With DFT-r2SCAN, we obtain for Ga5 Ni1 Si1 Sr2 in Cmcm a volume of 20.1 Å³/atom.

With r²SCAN+U, we obtain for F2 Mn1 in Pbcn a weak magnetisation μ0M of 0.7 mT.